Task: estimate the r2SCAN+rVV10 result for AuGaCl<sub>4</sub> in #63.
Answer: frequency of the lowest Γ-point optical mode -44 cm⁻¹ and wavenumber of the highest vibrational mode at the Brillouin zone center with TO–LO splitting 434 cm⁻¹

Q: What does r2SCAN+rVV10 give for Sr<sub>3</sub>PbSe<sub>4</sub> in #139?
A: The splitting between the top two valence bands at the VBM is 0.88 eV, the minimum energy separation to the next conduction band for states near the CBM is 0.08 eV, the minimum VB1–VB2 splitting over states near the VBM is 0.80 eV, the energy of the lowest opposite-spin conduction state above the conduction band minimum is 0.00 eV, the absolute VBM offset between spin channels is 0.00 eV and the average effective mass of the heavier carrier is 0.29 m₀.

Task: estimate the r2SCAN meta-GGA result for LaGaH in #63.
Answer: magnetic moment per atom 0.00 Bohr magnetons per atom

Task: estimate the r2SCAN+rVV10 result for Li<sub>3</sub>AuS<sub>2</sub> in #72.
Answer: electron density-of-states effective mass 0.58 m₀, minimum directional electron effective mass 0.38 m₀, heaviest principal electron mass 0.47 m₀, energy of the next band above the CBM at the same k-point, relative to the CBM 0.78 eV, hole density-of-states effective mass 0.70 m₀ and hole effective mass in the lightest direction 0.21 m₀

Q: What does at 0 K, r2SCAN give for SiSe2 in R3?
A: The largest clamped electro-optic coefficient is 4.92 pm/V, the clamped Pockels figure of merit n³r maximised over direction is 57.6 pm/V and the largest clamped electro-optic figure of merit n³r/ε with ε along the field is 8.28 pm/V.

Task: estimate the self-consistent phonons (a learned potential corrected by r2SCAN+rVV10, on DFT's structure as the potential relaxed it when warm) result for RbZnSb in #194 (temperature: 300).
Answer: dynamical stabilization temperature (SCPH, r2SCAN-corrected potential) 0.0 K

Task: estimate the r2SCAN meta-GGA result for Na2BeGeO4 in I-4.
Answer: static k value 7.6

Q: What does r2SCAN meta-GGA give for LiPbSn<sub>2</sub> in #123?
A: The magnetic moment per atom is 0.00 Bohr magnetons per atom.